MACE-MPA-0 (machine-learned potential) run on NbWMo in Fmm2, no. 42, (100) surface, slab thickness = 6.3 Å finished: E_surf = 3.18 J m⁻²
DFT (PBE) run on hcp Rh in P63/mmc, (11-20) surface, 6.8 Å film finished: E_surf = 2.39 J m⁻²
PET-MAD-S 1.6 (machine-learned potential) run on rock-salt YS, (001) surface, slab thickness = 8.3 Å finished: E_surf = 0.59 J m⁻²
PET-OMat-S (machine-learned potential) run on MnP-type PdGe, (001) surface, slab thickness = 6.3 Å finished: E_surf = 0.95 J m⁻²
PW91 run on ordered Mg0.5Zn0.5O in C2/m, no. 12, (010) surface, slab thickness = 7.5 Å (remark: doubtful: it includes the strain energy of another functional's geometry) finished: E_surf = 2.04 J m⁻²
PET-OMAD-S (machine-learned potential) run on Cs2Se3 in Cmc2_1, no. 36, (100) surface, slab thickness = 4.1 Å finished: E_surf = 0.23 J m⁻²
rigid-ion Morse (force field) run on monoclinic ZrO2, (010) surface, slab thickness = 7.9 Å finished: E_surf = 3.82 J m⁻²; vs experimental value: ZrO2 (monoclinic, P21/c): mean surface energy 1.9 J/m² (surface enthalpy, derived from calorimetric data)
DFT (PBE) run on CrFeTe2 in Imm2, (010) surface, 17.1 Å film finished: E_surf = 0.63 J m⁻²
EAM (force field) run on Au5Ag in C2/m, (110) surface, 10.9 Å film finished: E_surf = 1.18 J m⁻²
DFT (PBEsol) run on ReTe2 in Pa-3, no. 205, (110) surface, slab thickness = 6.9 Å finished: E_surf = 1.14 J m⁻²
Tersoff (force field) run on C2Si in P3m1, no. 156, (11-20) surface, slab thickness = 8.8 Å finished: E_surf = 1.19 J m⁻²
DFT (PBE) run on InBi in P4/nmm, no. 129, (001) surface, slab thickness = 4.9 Å finished: E_surf = 0.22 J m⁻²
DFT (PBE) run on GaAl2PAs2 in Imm2, no. 44, (010) surface, slab thickness = 6.0 Å finished: E_surf = 0.79 J m⁻²
DFT (PBEsol) run on ordered Cd0.5Hg0.5Te in R3m, no. 160, (11-20) surface, slab thickness = 6.9 Å finished: E_surf = 0.24 J m⁻²
PET-OMat-S (machine-learned potential) run on B2 NiAl, (110) surface, slab thickness = 14.3 Å finished: E_surf = 1.57 J m⁻²
DFT (PBE) run on TiVSi4 in Amm2, no. 38, (010) surface, slab thickness = 3.5 Å finished: E_surf = 2.04 J m⁻²
EAM (force field) run on Al2Cu in P2/m, (001) surface, 6.6 Å film finished: E_surf = 1.26 J m⁻²
PET-OMat-S (machine-learned potential) run on RhCo in R-3m, no. 166, (10-10) surface, slab thickness = 4.6 Å finished: E_surf = 2.21 J m⁻²
DFT (PBEsol) run on Ta2CuAl in Pmmm, no. 47, (110) surface, slab thickness = 6.9 Å finished: E_surf = 2.29 J m⁻²
PET-MAD-S 1.6 (machine-learned potential) run on K in Im-3m, no. 229, (110) surface, slab thickness = 14.9 Å finished: E_surf = 0.11 J m⁻²; vs experimental value: K (bcc, Im-3m): mean surface energy 0.149 J/m²
MACE-MPA-0 (machine-learned potential) run on TaTiC2 in P4/mmm, no. 123, (110) surface, slab thickness = 8.8 Å finished: E_surf = 2.04 J m⁻²
SevenNet-l3i5 (machine-learned potential) run on Zr2Co2PSb in R3m, no. 160, (11-20) surface, slab thickness = 8.3 Å finished: E_surf = 1.51 J m⁻²
DFT (PBEsol) run on TaPt3 in Pmmn, no. 59, (100) surface, slab thickness = 9.1 Å finished: E_surf = 2.16 J m⁻²
revPBE run on naumannite (Ag2Se), (100) surface, slab thickness = 4.5 Å (remark: doubtful: it includes the strain energy of another functional's geometry) finished: E_surf = 0.08 J m⁻²
DFT (PBEsol) run on CoCuSi2 in Pmn2_1, no. 31, (010) surface, slab thickness = 10.4 Å (remark: doubtful: it includes the strain energy of another functional's geometry) finished: E_surf = 2.03 J m⁻²
PET-OMat-S (machine-learned potential) run on Mn2ZnAl in P4/mmm, no. 123, (110) surface, slab thickness = 3.8 Å finished: E_surf = 1.64 J m⁻²
DFT (PBEsol) run on B20 CoSi, (001) surface, slab thickness = 6.6 Å (remark: doubtful: it includes the strain energy of another functional's geometry) finished: E_surf = 2.25 J m⁻²
CHGNet 0.3.0 (machine-learned potential) run on cubic CdS in F-43m, no. 216, (110) surface, slab thickness = 18.5 Å finished: E_surf = 0.23 J m⁻²
r2SCAN meta-GGA run on ε-Ti2N in P4_2/mnm, no. 136, (100) surface, slab thickness = 9.9 Å finished: E_surf = 3.01 J m⁻²
DFT (PBE) run on L12-ordered Fe3Pt, (111) surface, slab thickness = 6.4 Å (remark: doubtful: it includes the strain energy of another functional's geometry) finished: E_surf = 1.84 J m⁻²
DFT (PBEsol) run on CoB in Pnma, (100) surface, 10.2 Å film finished: E_surf = 3.51 J m⁻²
PET-OMat-S (machine-learned potential) run on δ-Ni2Si, (100) surface, slab thickness = 4.9 Å finished: E_surf = 1.82 J m⁻²